orthorhombic Ti₂CuAl₃ [Cmmm], lattice fixed to that of Ti₂PtAl₃ by r2SCAN meta-GGA → bulk resistivity at room temperature 19.0 μΩ·cm
trigonal TaV₃Si₂C₂ [P3m1] by r2SCAN meta-GGA → bulk resistivity at room temperature 28.5 μΩ·cm
orthorhombic IrPtSi₂ [Pmn2₁] by r2SCAN meta-GGA → bulk resistivity at room temperature 24.8 μΩ·cm
hexagonal Rh₃Zn [P6₃/mmc], lattice fixed to that of Cu₃Zn by r2SCAN meta-GGA → bulk resistivity at room temperature 18.0 μΩ·cm